Calculated properties

Q: What does r²SCAN+D4 give for orthorhombic GeS?
A: The area-normalized exfoliation energy is 26.9 meV Å⁻² and the E$_{exf}$ (no vdW term) is 12.67 meV Å⁻².

Q: What does r²SCAN+rVV10 give for NiIn$_2$Se$_4$ in P$\bar{3}$m1, no. 164?
A: The area-normalized exfoliation energy is 16.4 meV Å⁻² and the E$_{exf}$ (no vdW term) is 3.11 meV Å⁻².

Q: What does r²SCAN+U+rVV10 give for Ni-lizardite (Ni$_3$Si$_2$O$_5$(OH)$_4$)?
A: The area-normalized exfoliation energy is 38.07 meV Å⁻².

Q: What does r²SCAN+rVV10 give for NiZr$_2$Te$_4$ in P$\bar{3}$m1, no. 164?
A: The area-normalized exfoliation energy is 24.3 meV Å⁻² and the E$_{exf}$ (no vdW term) is 6.13 meV Å⁻².

Task: estimate the r²SCAN+rVV10 result for FeV$_2$Se$_5$ in Cmcm, no. 63.
Answer: area-normalized exfoliation energy 19.59 meV Å⁻²

Q: What does r²SCAN+rVV10 give for 2H-WS$_2$ in P6$_3$/mmc, no. 194?
A: The area-normalized exfoliation energy is 22.8 meV Å⁻² and the E$_{exf}$ (no vdW term) is 3.29 meV Å⁻².

Task: estimate the r²SCAN+rVV10 result for Fe$_2$Ga$_2$Se$_5$ in C2/m, no. 12.
Answer: area-normalized exfoliation energy 16.7 meV Å⁻² and E$_{exf}$ (no vdW term) 2.9 meV Å⁻²

Q: What does r²SCAN+rVV10 give for Hf$_3$Se$_2$ in I4/mmm, no. 139?
A: The area-normalized exfoliation energy is 31.57 meV Å⁻².

Task: estimate the r²SCAN+rVV10 result for Sn$_3$F$_8$ in P2$_1$/c, no. 14.
Answer: area-normalized exfoliation energy 20.6 meV Å⁻²

Task: estimate the r²SCAN+rVV10 result for 4Hb-TaSe$_2$.
Answer: area-normalized exfoliation energy 24.45 meV Å⁻²

Q: What does vdW-DF3-opt2 give for Nb$_3$Te$_2$ in I4/mmm, no. 139?
A: The area-normalized exfoliation energy is 29.58 meV Å⁻².

Task: estimate the r²SCAN+rVV10 result for LaFeB in P4/nmm, no. 129.
Answer: area-normalized exfoliation energy 73.3 meV Å⁻²